First-principles data

1. AlCo5In2 [I4/mmm]: WC (remark: doubtful: it includes the strain energy of another functional's geometry) excess enthalpy over a mechanical mixture of Im-3m Co5Al3 and Im-3m Co5In3 47.69 meV atom⁻¹